In2ZnAgPt4 (space group P4/mmm) was studied in DFT-PBEsol, where its density of electronic states g(E) within roughly 0.2 eV on either side of the Fermi level equals 0.227 states/eV per atom.

Mo4SeTe7 (space group P3m1) (+1% strain applied along the [1-100] axis) was studied in rev-vdW-DF2, where its cell parameter a equals 3.542 Å, its c lattice constant equals 27.88 Å, its mass per unit volume equals 7.480 g/cm3, its mean NN distance equals 2.708 Å, its smallest first-neighbour distance of molybdenum equals 2.579 Å and its longest Mo–neighbour distance in the first coordination sphere equals 2.750 Å.

Within LAK, Cd2SSe (space group P-4m2) is found to have a lowest zone-center optical phonon frequency (negative if imaginary) of 71.91 cm-1.

Ge5SiN8 (space group Pm) was studied in MACE-MPA-0 (machine-learned potential), where its V/N equals 12.3 Å3/atom.

orthorhombic perovskite BTO ((001) biaxial strain, ε = -2.4%) was studied in PBE0, where its calculated minimum direct band gap equals 4.523 eV. Measurements on unstrained BaTiO3 (tetragonal, P4mm) find a smallest direct gap of 3.05 eV (single crystal, 298 K, from k^2 extrapolation, optical absorption edge).

Within DFT-PBEsol, rock-salt lanthanum antimonide (space group Fm-3m) is found to have a density of electronic states g(E) within roughly 0.2 eV on either side of the Fermi level of 0.153 states/eV per atom and an average Fermi velocity of 5.212 10⁵ m/s.

Within rSCAN, Fe2Cr (space group Fmmm) (remark: not the ground state; doubtful: it includes the strain energy of another functional's geometry) is found to have an E_form of 0.18 eV atom⁻¹.

Li6SiMoO8 (space group Pm) ((001) biaxial strain, ε = +3%) was studied in DFT-PBE, where its longest Si–neighbour distance in the first coordination sphere equals 1.674 Å and its strain along the (001) plane normal equals -1.781 %.

Within DFT-PBE, Pt2CoRh (space group C2/m) (uniaxial strain ∥ [001]: +2%, transverse dimensions constant) is found to have a magnetic moment per atom of 0.82 μB per atom.

Within DFT-PBEsol, ScAlO3 (space group Cm) (remark: without LO-TO splitting) is found to have a maximum zone-center phonon frequency (no LO-TO splitting) of 784 cm-1.

Al6C3O2 (space group R-3m) was studied in MACE-MPA-0 (machine-learned potential), where its incompressibility equals 161 GPa.

HgAsNI2 (space group Amm2) was studied in PBE0@PBE, where its calculated energy band gap equals 2.67 eV.